Simulation summary

G0W0@ωB97X-D3(BJ)//ωB97X-D3(BJ) gives gaseous O3 (name: ozone) (remark: spin-contaminated) a binding energy of occupied level 1 (counted from the highest, with levels of like energy grouped) of 13.0 eV, a binding energy of occupied level 2 (counted from the highest, with levels of like energy grouped) of 13.4 eV, a binding energy of occupied level 3 (counted from the highest, with levels of like energy grouped) of 13.8 eV, a binding energy of occupied level 4 (counted from the highest, with levels of like energy grouped) of 19.7 eV and a binding energy of occupied level 5 (counted from the highest, with levels of like energy grouped) of 19.9 eV.

G0W0@ωB97X-D3(BJ)//ωB97X-D3(BJ) gives gaseous InH(OEt) (name: ethoxohydridoindium) (remark: not checked against measurements) a binding energy of occupied level 1 (counted from the highest, with levels of like energy grouped) of 7.9 eV, a binding energy of occupied level 2 (counted from the highest, with levels of like energy grouped) of 9.8 eV, a binding energy of occupied level 3 (counted from the highest, with levels of like energy grouped) of 10.5 eV, a binding energy of occupied level 4 (counted from the highest, with levels of like energy grouped) of 11.8 eV, a binding energy of occupied level 5 (counted from the highest, with levels of like energy grouped) of 12.5 eV and a binding energy of occupied level 6 (counted from the highest, with levels of like energy grouped) of 13.1 eV.

G0W0@ωB97X-D3(BJ)//ωB97X-D3(BJ) predicts that gaseous SiMeI3 (name: triiodo(methyl)silane) has a binding energy of occupied level 1 (counted from the highest, with levels of like energy grouped) of 9.5 eV, a binding energy of occupied level 2 (counted from the highest, with levels of like energy grouped) of 9.8 eV, a binding energy of occupied level 3 (counted from the highest, with levels of like energy grouped) of 10.2 eV, a binding energy of occupied level 4 (counted from the highest, with levels of like energy grouped) of 10.4 eV, a binding energy of occupied level 5 (counted from the highest, with levels of like energy grouped) of 12.1 eV and a binding energy of occupied level 6 (counted from the highest, with levels of like energy grouped) of 12.6 eV.

G0W0@ωB97X-D3(BJ)//ωB97X-D3(BJ) predicts that gaseous SnCl3(NSi2H6) (name: trichloro(disilylamido)tin) has a binding energy of occupied level 1 (counted from the highest, with levels of like energy grouped) of 10.5 eV.

G0W0@ωB97X-D3(BJ)//ωB97X-D3(BJ) gives gaseous SiHMeCl2 (name: dichloro(methyl)silane) a binding energy of occupied level 1 (counted from the highest, with levels of like energy grouped) of 11.5 eV, a binding energy of occupied level 2 (counted from the highest, with levels of like energy grouped) of 11.9 eV, a binding energy of occupied level 3 (counted from the highest, with levels of like energy grouped) of 12.3 eV, a binding energy of occupied level 4 (counted from the highest, with levels of like energy grouped) of 13.8 eV, a binding energy of occupied level 5 (counted from the highest, with levels of like energy grouped) of 14.0 eV and a binding energy of occupied level 6 (counted from the highest, with levels of like energy grouped) of 15.3 eV.

G0W0@ωB97X-D3(BJ)//ωB97X-D3(BJ) predicts that gaseous Ti(CF3)(OMe)3 (name: trimethoxo(trifluoromethyl)titanium) (remark: not checked against measurements) has a binding energy of occupied level 1 (counted from the highest, with levels of like energy grouped) of 10.3 eV, a binding energy of occupied level 2 (counted from the highest, with levels of like energy grouped) of 10.9 eV, a binding energy of occupied level 3 (counted from the highest, with levels of like energy grouped) of 11.3 eV, a binding energy of occupied level 4 (counted from the highest, with levels of like energy grouped) of 11.8 eV, a binding energy of occupied level 5 (counted from the highest, with levels of like energy grouped) of 14.1 eV and a binding energy of occupied level 6 (counted from the highest, with levels of like energy grouped) of 14.6 eV.

G0W0@ωB97X-D3(BJ)//ωB97X-D3(BJ) predicts that gaseous Sr(C5Me5) (name: (pentamethylcyclopentadienyl)strontium) (remark: not checked against measurements) has a binding energy of occupied level 1 (counted from the highest, with levels of like energy grouped) of 5.1 eV, a binding energy of occupied level 2 (counted from the highest, with levels of like energy grouped) of 7.4 eV, a binding energy of occupied level 3 (counted from the highest, with levels of like energy grouped) of 11.2 eV, a binding energy of occupied level 4 (counted from the highest, with levels of like energy grouped) of 11.3 eV, a binding energy of occupied level 5 (counted from the highest, with levels of like energy grouped) of 12.1 eV and a binding energy of occupied level 6 (counted from the highest, with levels of like energy grouped) of 13.2 eV.

G0W0@ωB97X-D3(BJ)//ωB97X-D3(BJ) predicts that gaseous GaH2(NHMe) (name: dihydrido(methylamido)gallium) has a binding energy of occupied level 1 (counted from the highest, with levels of like energy grouped) of 9.1 eV.

G0W0@ωB97X-D3(BJ)//ωB97X-D3(BJ) predicts that gaseous InMe(nBu) (name: butyl(methyl)indium) (remark: not checked against measurements) has a binding energy of occupied level 1 (counted from the highest, with levels of like energy grouped) of 6.7 eV, a binding energy of occupied level 2 (counted from the highest, with levels of like energy grouped) of 8.5 eV, a binding energy of occupied level 3 (counted from the highest, with levels of like energy grouped) of 9.1 eV, a binding energy of occupied level 4 (counted from the highest, with levels of like energy grouped) of 11.4 eV, a binding energy of occupied level 5 (counted from the highest, with levels of like energy grouped) of 11.8 eV and a binding energy of occupied level 6 (counted from the highest, with levels of like energy grouped) of 12.7 eV.

G0W0@ωB97X-D3(BJ)//ωB97X-D3(BJ) gives gaseous RuH2(CO)4 (name: tetracarbonyldihydridoruthenium) (remark: not checked against measurements) a binding energy of occupied level 1 (counted from the highest, with levels of like energy grouped) of 9.8 eV, a binding energy of occupied level 2 (counted from the highest, with levels of like energy grouped) of 10.0 eV, a binding energy of occupied level 3 (counted from the highest, with levels of like energy grouped) of 10.2 eV, a binding energy of occupied level 4 (counted from the highest, with levels of like energy grouped) of 11.0 eV, a binding energy of occupied level 5 (counted from the highest, with levels of like energy grouped) of 14.8 eV and a binding energy of occupied level 6 (counted from the highest, with levels of like energy grouped) of 15.8 eV.

G0W0@ωB97X-D3(BJ)//ωB97X-D3(BJ) gives gaseous ZnHMe (name: hydrido(methyl)zinc) a binding energy of occupied level 1 (counted from the highest, with levels of like energy grouped) of 10.1 eV.

G0W0@ωB97X-D3(BJ)//ωB97X-D3(BJ) gives gaseous YOCl (name: chlorooxoyttrium) (remark: not checked against measurements) a binding energy of occupied level 1 (counted from the highest, with levels of like energy grouped) of 9.4 eV, a binding energy of occupied level 2 (counted from the highest, with levels of like energy grouped) of 9.9 eV, a binding energy of occupied level 3 (counted from the highest, with levels of like energy grouped) of 10.9 eV, a binding energy of occupied level 4 (counted from the highest, with levels of like energy grouped) of 11.5 eV, a binding energy of occupied level 5 (counted from the highest, with levels of like energy grouped) of 23.1 eV and a binding energy of occupied level 6 (counted from the highest, with levels of like energy grouped) of 24.2 eV.

G0W0@ωB97X-D3(BJ)//ωB97X-D3(BJ) gives gaseous SnBr3I (name: tribromoiodotin) a binding energy of occupied level 1 (counted from the highest, with levels of like energy grouped) of 10.5 eV.

G0W0@ωB97X-D3(BJ)//ωB97X-D3(BJ) predicts that gaseous MoCp2Br2 (name: dibromobis(cyclopentadienyl)molybdenum) (remark: not checked against measurements) has a binding energy of occupied level 1 (counted from the highest, with levels of like energy grouped) of 6.9 eV, a binding energy of occupied level 2 (counted from the highest, with levels of like energy grouped) of 8.2 eV, a binding energy of occupied level 3 (counted from the highest, with levels of like energy grouped) of 8.4 eV, a binding energy of occupied level 4 (counted from the highest, with levels of like energy grouped) of 8.6 eV, a binding energy of occupied level 5 (counted from the highest, with levels of like energy grouped) of 9.7 eV and a binding energy of occupied level 6 (counted from the highest, with levels of like energy grouped) of 10.0 eV.

G0W0@ωB97X-D3(BJ)//ωB97X-D3(BJ) gives gaseous Cr(CO)5(NH3) (name: amminepentacarbonylchromium) (remark: not checked against measurements) a binding energy of occupied level 1 (counted from the highest, with levels of like energy grouped) of 7.3 eV, a binding energy of occupied level 2 (counted from the highest, with levels of like energy grouped) of 7.7 eV, a binding energy of occupied level 3 (counted from the highest, with levels of like energy grouped) of 13.0 eV, a binding energy of occupied level 4 (counted from the highest, with levels of like energy grouped) of 13.5 eV, a binding energy of occupied level 5 (counted from the highest, with levels of like energy grouped) of 13.6 eV and a binding energy of occupied level 6 (counted from the highest, with levels of like energy grouped) of 14.1 eV.

G0W0@ωB97X-D3(BJ)//ωB97X-D3(BJ) predicts that gaseous GaBr2I (name: dibromoiodogallium) has a binding energy of occupied level 1 (counted from the highest, with levels of like energy grouped) of 10.4 eV.

G0W0@ωB97X-D3(BJ)//ωB97X-D3(BJ) gives gaseous GeH3(hmds) (name: (bis(trimethylsilyl)amino)germane) a binding energy of occupied level 1 (counted from the highest, with levels of like energy grouped) of 9.0 eV, a binding energy of occupied level 2 (counted from the highest, with levels of like energy grouped) of 10.6 eV, a binding energy of occupied level 3 (counted from the highest, with levels of like energy grouped) of 10.8 eV, a binding energy of occupied level 4 (counted from the highest, with levels of like energy grouped) of 11.4 eV, a binding energy of occupied level 5 (counted from the highest, with levels of like energy grouped) of 11.6 eV and a binding energy of occupied level 6 (counted from the highest, with levels of like energy grouped) of 12.3 eV.

G0W0@ωB97X-D3(BJ)//ωB97X-D3(BJ) gives gaseous SeH(NiPr2) (name: (diisopropylamido)hydridoselenium) a binding energy of occupied level 1 (counted from the highest, with levels of like energy grouped) of 8.5 eV, a binding energy of occupied level 2 (counted from the highest, with levels of like energy grouped) of 8.8 eV, a binding energy of occupied level 3 (counted from the highest, with levels of like energy grouped) of 11.4 eV, a binding energy of occupied level 4 (counted from the highest, with levels of like energy grouped) of 11.7 eV, a binding energy of occupied level 5 (counted from the highest, with levels of like energy grouped) of 12.1 eV and a binding energy of occupied level 6 (counted from the highest, with levels of like energy grouped) of 12.5 eV.

G0W0@ωB97X-D3(BJ)//ωB97X-D3(BJ) gives gaseous Co(CF3)(CO)3 (name: tricarbonyl(trifluoromethyl)cobalt) (remark: not checked against measurements; a ground state's spin is unsure) a binding energy of occupied level 1 (counted from the highest, with levels of like energy grouped) of 8.4 eV, a binding energy of occupied level 2 (counted from the highest, with levels of like energy grouped) of 9.0 eV, a binding energy of occupied level 3 (counted from the highest, with levels of like energy grouped) of 10.2 eV, a binding energy of occupied level 4 (counted from the highest, with levels of like energy grouped) of 10.8 eV, a binding energy of occupied level 5 (counted from the highest, with levels of like energy grouped) of 14.3 eV and a binding energy of occupied level 6 (counted from the highest, with levels of like energy grouped) of 14.7 eV.

G0W0@ωB97X-D3(BJ)//ωB97X-D3(BJ) gives gaseous MoCl4(NH2) (name: amidotetrachloromolybdenum) (remark: not checked against measurements) a binding energy of occupied level 1 (counted from the highest, with levels of like energy grouped) of 9.4 eV, a binding energy of occupied level 2 (counted from the highest, with levels of like energy grouped) of 10.9 eV, a binding energy of occupied level 3 (counted from the highest, with levels of like energy grouped) of 11.0 eV, a binding energy of occupied level 4 (counted from the highest, with levels of like energy grouped) of 11.3 eV, a binding energy of occupied level 5 (counted from the highest, with levels of like energy grouped) of 11.7 eV and a binding energy of occupied level 6 (counted from the highest, with levels of like energy grouped) of 11.7 eV.

G0W0@ωB97X-D3(BJ)//ωB97X-D3(BJ) predicts that gaseous Al(iPr)Cl (name: chloro(isopropyl)aluminium) (remark: not checked against measurements) has a binding energy of occupied level 1 (counted from the highest, with levels of like energy grouped) of 7.9 eV, a binding energy of occupied level 2 (counted from the highest, with levels of like energy grouped) of 10.0 eV, a binding energy of occupied level 3 (counted from the highest, with levels of like energy grouped) of 10.7 eV, a binding energy of occupied level 4 (counted from the highest, with levels of like energy grouped) of 11.8 eV, a binding energy of occupied level 5 (counted from the highest, with levels of like energy grouped) of 12.4 eV and a binding energy of occupied level 6 (counted from the highest, with levels of like energy grouped) of 12.4 eV.

G0W0@ωB97X-D3(BJ)//ωB97X-D3(BJ) gives gaseous Mo(PhEt)(CO) (name: carbonyl(ethylbenzene)molybdenum) (remark: not checked against measurements) a binding energy of occupied level 1 (counted from the highest, with levels of like energy grouped) of 6.4 eV, a binding energy of occupied level 2 (counted from the highest, with levels of like energy grouped) of 6.7 eV, a binding energy of occupied level 3 (counted from the highest, with levels of like energy grouped) of 6.9 eV, a binding energy of occupied level 4 (counted from the highest, with levels of like energy grouped) of 10.0 eV, a binding energy of occupied level 5 (counted from the highest, with levels of like energy grouped) of 10.3 eV and a binding energy of occupied level 6 (counted from the highest, with levels of like energy grouped) of 11.9 eV.

G0W0@ωB97X-D3(BJ)//ωB97X-D3(BJ) predicts that gaseous MgI(NH2) (name: amidoiodomagnesium) has a binding energy of occupied level 1 (counted from the highest, with levels of like energy grouped) of 9.2 eV.

G0W0@ωB97X-D3(BJ)//ωB97X-D3(BJ) predicts that gaseous InF(NH2)2 (name: diamidofluoroindium) has a binding energy of occupied level 1 (counted from the highest, with levels of like energy grouped) of 10.0 eV.

G0W0@ωB97X-D3(BJ)//ωB97X-D3(BJ) gives gaseous Mo(NtBu)2H (name: bis(tert-butylimido)hydridomolybdenum) (remark: not checked against measurements) a binding energy of occupied level 1 (counted from the highest, with levels of like energy grouped) of 7.2 eV, a binding energy of occupied level 2 (counted from the highest, with levels of like energy grouped) of 8.9 eV, a binding energy of occupied level 3 (counted from the highest, with levels of like energy grouped) of 9.0 eV, a binding energy of occupied level 4 (counted from the highest, with levels of like energy grouped) of 9.3 eV, a binding energy of occupied level 5 (counted from the highest, with levels of like energy grouped) of 9.9 eV and a binding energy of occupied level 6 (counted from the highest, with levels of like energy grouped) of 10.1 eV.

G0W0@ωB97X-D3(BJ)//ωB97X-D3(BJ) gives gaseous MeOH (name: methanol) a binding energy of occupied level 1 (counted from the highest, with levels of like energy grouped) of 11.2 eV, a binding energy of occupied level 2 (counted from the highest, with levels of like energy grouped) of 12.9 eV, a binding energy of occupied level 3 (counted from the highest, with levels of like energy grouped) of 15.3 eV, a binding energy of occupied level 4 (counted from the highest, with levels of like energy grouped) of 15.8 eV and a binding energy of occupied level 5 (counted from the highest, with levels of like energy grouped) of 17.8 eV.

G0W0@ωB97X-D3(BJ)//ωB97X-D3(BJ) predicts that gaseous Zr(SMe)4 (name: tetrakis(methanethiolato)zirconium) (remark: not checked against measurements) has a binding energy of occupied level 1 (counted from the highest, with levels of like energy grouped) of 8.9 eV, a binding energy of occupied level 2 (counted from the highest, with levels of like energy grouped) of 9.4 eV, a binding energy of occupied level 3 (counted from the highest, with levels of like energy grouped) of 10.1 eV, a binding energy of occupied level 4 (counted from the highest, with levels of like energy grouped) of 10.4 eV, a binding energy of occupied level 5 (counted from the highest, with levels of like energy grouped) of 12.6 eV and a binding energy of occupied level 6 (counted from the highest, with levels of like energy grouped) of 15.1 eV.

G0W0@ωB97X-D3(BJ)//ωB97X-D3(BJ) gives gaseous SO2F (name: fluorodioxosulfur) (remark: not checked against measurements) a binding energy of occupied level 1 (counted from the highest, with levels of like energy grouped) of 12.0 eV, a binding energy of occupied level 2 (counted from the highest, with levels of like energy grouped) of 13.5 eV, a binding energy of occupied level 3 (counted from the highest, with levels of like energy grouped) of 14.3 eV, a binding energy of occupied level 4 (counted from the highest, with levels of like energy grouped) of 15.1 eV, a binding energy of occupied level 5 (counted from the highest, with levels of like energy grouped) of 15.9 eV and a binding energy of occupied level 6 (counted from the highest, with levels of like energy grouped) of 16.4 eV.

G0W0@ωB97X-D3(BJ)//ωB97X-D3(BJ) predicts that gaseous Mg(NCO)2 (name: bis(isocyanato)magnesium) has a binding energy of occupied level 1 (counted from the highest, with levels of like energy grouped) of 11.0 eV.

G0W0@ωB97X-D3(BJ)//ωB97X-D3(BJ) gives gaseous AlCl(PH3) (name: chloro(phosphine)aluminium) a binding energy of occupied level 1 (counted from the highest, with levels of like energy grouped) of 8.5 eV.

G0W0@ωB97X-D3(BJ)//ωB97X-D3(BJ) predicts that gaseous AsH2(OtBu) (name: (tert-butoxy)arsine) has a binding energy of occupied level 1 (counted from the highest, with levels of like energy grouped) of 9.9 eV, a binding energy of occupied level 2 (counted from the highest, with levels of like energy grouped) of 10.3 eV, a binding energy of occupied level 3 (counted from the highest, with levels of like energy grouped) of 11.0 eV, a binding energy of occupied level 4 (counted from the highest, with levels of like energy grouped) of 12.4 eV, a binding energy of occupied level 5 (counted from the highest, with levels of like energy grouped) of 12.7 eV and a binding energy of occupied level 6 (counted from the highest, with levels of like energy grouped) of 13.0 eV.

G0W0@ωB97X-D3(BJ)//ωB97X-D3(BJ) gives gaseous SbCl2 (name: antimony dichloride) (remark: not checked against measurements) a binding energy of occupied level 1 (counted from the highest, with levels of like energy grouped) of 8.5 eV, a binding energy of occupied level 2 (counted from the highest, with levels of like energy grouped) of 11.1 eV, a binding energy of occupied level 3 (counted from the highest, with levels of like energy grouped) of 11.5 eV, a binding energy of occupied level 4 (counted from the highest, with levels of like energy grouped) of 11.7 eV, a binding energy of occupied level 5 (counted from the highest, with levels of like energy grouped) of 12.1 eV and a binding energy of occupied level 6 (counted from the highest, with levels of like energy grouped) of 12.3 eV.